Calculated properties

With PBEsol, quasi-harmonic to first order, we obtain for Zr5Ge3B in P63/mcm an orientationally averaged linear TEC α at T = 300 K (GGA-PBEsol) of 7.5 ×10⁻⁶ K⁻¹, an average αL (PBEsol, 300–1000 K) of 8.0 ×10⁻⁶ K⁻¹, an average Grüneisen parameter at 300 K (PBEsol) of 1.43 and a thermal pressure coefficient αK_T at 300 K (PBEsol) of 3.11 MPa/K.